Computed values

BiSc(BO3)2 in R-3 (at 300 K) was studied in r2SCAN, where its lattice thermal conductivity equals 4.7 W/(m K), its isotopically pure lattice thermal conductivity equals 4.8 W/(m K), its lattice thermal conductivity in 100 nm grains equals 3.5 W/(m K), its lattice thermal diffusivity equals 2.0 mm²/s, its isochoric heat capacity equals 2.39 MJ/(m³ K) and its heat capacity weighted anharmonic linewidth percent of frequency equals 2.5.
Within r²SCAN+U and HSE06, Mn₃Cr₂Si₃O₁₂ in Ia-3d is found to have an electronic permittivity of 3.64, an ionic permittivity of 9.03, a refractive index of 1.91, a birefringence of 0.000, a reflectance below the gap of 0.098 and an electronic polarisability of 22.8 Å³ per formula unit.